{"formula": "SiS2", "sg": "P6_322", "xc": "r2SCAN+rVV10", "electron band mass [m₀]": 0.47}